At the r2SCAN meta-GGA level, FePt8 (P-1) shows a mean atomic volume of 15 Å3/atom.